The (100) face of calcium hafnium sulfide [Pnma] (10.4 Å thick layer) was studied in HSEsol, where its calculated band gap equals 2.62 eV. Within HSE06, In2Sn5 [Immm] is found to have a calculated band gap of 0.00 eV. Within HSE06, Pt2SnBi [P-6m2] is found to have a calculated band gap of 0.00 eV. Within r²SCAN, the (001) face of KHSe3 [P-1] (18.9 Å thick layer) is found to have a calculated band gap of 1.17 eV. Within HSE06, a (10-10) slab of ScPd2Sn (approximately 12 Å thick, indexed in the unit cell of the ordered structure) is found to have a calculated band gap of 0.00 eV. Within HISS, Rb2KCoH6 [Fm-3m] is found to have a calculated band gap of 5.39 eV. Within LAK, YbPd3Pt2 [Cmmm] (remark: 4f levels left out) is found to have a calculated band gap of 0.00 eV. Within HSE03, the (010) face of La3FeC3 [Cmcm] (10.6 Å thick layer) is found to have a calculated band gap of 0.00 eV. Within rev-vdW-DF2, the (11-20) surface of TiZnGa [P-6m2] (4.2 Å film) is found to have a calculated band gap of 0.00 eV. Within HSE12s, Sc3PtZn3Si2 [P-62m] is found to have a calculated band gap of 0.00 eV. Within HSE06, the (100) face of Ag2Cu7 [C2/m] (15.6 Å thick layer) is found to have a calculated band gap of 0.00 eV. Within LDA (VWN), Sc3PdPt2Sn3 [P-62m] is found to have a calculated band gap of 0.00 eV. Within PBEsol, the (110) face of ordered Zr0.5Ti0.5Pd [P4/mmm] (13.0 Å thick layer) is found to have a calculated band gap of 0.00 eV. Within HSE06, the (11-20) face of CaMg2AsSb [P3m1] (11.2 Å thick layer) is found to have a calculated band gap of 1.57 eV. Within HSE06, the (100) surface of LaPtGe3 [I4mm] (9.0 Å film) is found to have a calculated band gap of 0.00 eV. A 2D form of chromium selenide bromide [P3m1] (number of layers: 2) was studied in HSEsol, where its calculated band gap equals 1.85 eV. The (110) face of ordered BaSe0.5Te0.5 [P4/mmm] (13.5 Å thick layer) was studied in HSE06, where its calculated band gap equals 2.56 eV. Within HISS, Ge8Sn4SeSTe10 [Cm] (remark: doubtful: the cells may differ in a second way, such as a distortion that only some of them made, so their differences needn't come from the stated change) is found to have a calculated band gap of 0.54 eV. SrPdPb3 [Fmm2] was studied in r2SCAN+SOC, where its calculated band gap equals 0.00 eV. The (11-20) face of MnNiSn [P63/mmc] (6.5 Å thick layer) was studied in PBEsol, where its calculated band gap equals 0.00 eV. MgCd3SSe3 [P1] was studied in HSE06, where its calculated band gap equals 2.04 eV. The (101) face of NbRu3Ge2 [P4/mmm] (8.6 Å thick layer) was studied in HSE06, where its calculated band gap equals 0.00 eV. The (11-20) surface of MgScS2 [R-3m] (7.2 Å film) was studied in HSE06, where its calculated band gap equals 0.00 eV. The (100) face of Pd3Bi [Pmma] (21.1 Å thick layer) was studied in r²SCAN, where its calculated band gap equals 0.00 eV.